We ran r²SCAN+rVV10 on SiH₃(NiPr₂) adsorbed on an α-cristobalite SiO₂(101) slab carrying 4.9 F per nm² (molecular adsorption, coverage 0.61 nm⁻²) and found that its shortest non-bonded adsorbate H to surface O distance is 2.52 Å.